Calculated properties

[PBE] Mn₃MgNa₂O₈ (R-3m): m_e* = 1.47 m₀
[PBE] Mg2SnSiN4 (Pc): m_e* = 0.26 m₀
[PBEsol+D3(BJ)] In2Ga2AlAs3P2 (Cm): m_e* = 0.05 m₀
[LAK] HgCd₄MgS₆ (Cm): m_e* = 0.19 m₀
[rev-vdW-DF2] orthorhombic diantimony triselenide (Pnma), two-dimensional (2D) nanosheet, 2-layer: m_e* = 0.19 m₀
[r²SCAN] ordered Sc₀.₈In₀.₂N (Immm): m_e* = 0.34 m₀
[r2SCAN+D3(BJ)-ATM] ordered ZrNCl₀.₇₅Br₀.₂₅, two-dimensional (2D) nanosheet: m_e* = 0.36 m₀
[PBE+D3(BJ)] gallium monosulfide (R-3m), two-dimensional (2D) nanosheet, 3-layer: m_e* = 0.20 m₀